Simulation summary

non-crystalline In-Zn oxide of metal composition In:Zn = 5:1, O atom (bonded to 4 In; 2.64 Å from the defect) at interstitial H (charge -1; as H on metal; nearest metals In at 1.8 Å, In at 2.3 Å, In at 2.5 Å, In at 3.1 Å and In at 3.1 Å) by HSE06 on r2SCAN geometries (remark: such values missed their lab check; a learned potential made the glass; usually not the lowest form at this charge; includes a lasting rearrangement of the glass; the sign means little, as η is near 1) → C_Q (e²qQ/h) of ¹⁷O 1.31 MHz
amorphous In-Zn oxide (In:Zn = 1:1), O atom (bonded to 2 In and 2 Zn; 3.20 Å from the defect) at an O vacancy with one H 4.1 Å away (charge -1; as H on metal; the missing O was bonded to 2 In and 2 Zn; the metals nearest to the vacant site are Zn at 1.6 Å, In at 1.8 Å, In at 2.5 Å, In at 3.1 Å and Zn at 3.3 Å) by LAK on r2SCAN geometries (remark: such values missed their lab check; a learned potential made the glass; metals trap two of the electrons, and in HSE06 such forms are almost never as stable as charge +1) → C_Q (e²qQ/h) of ¹⁷O 1.48 MHz
amorphous In-Ga-Zn-O (In:Ga:Zn = 3:1:1), O atom (bonded to 2 In and 1 Ga; 3.24 Å from the defect) at an O vacancy (charge 0; the missing O was bonded to 4 In; nearest metals In at 1.8 Å, In at 2.1 Å, In at 2.4 Å, In at 2.6 Å and In at 3.8 Å) by HSE06 on r2SCAN geometries (remark: such values missed their lab check; a learned potential made the glass) → C_Q (e²qQ/h) of ¹⁷O 4.69 MHz
amorphous In-Ga-Zn-O (In:Ga:Zn = 2:3:1), O atom (bonded to 1 In and 3 Ga; 2.95 Å from the defect) at an O vacancy holding two H (charge +2; as one H on metal and a hydroxyl; the missing O was bonded to 1 In, 2 Ga and 1 Zn; nearest metals Ga at 1.8 Å, Ga at 2.3 Å, In at 2.4 Å, Zn at 2.8 Å and Ga at 3.4 Å) by LAK on r2SCAN geometries (remark: such values missed their lab check; a learned potential made the glass) → C_Q (e²qQ/h) of ¹⁷O 2.87 MHz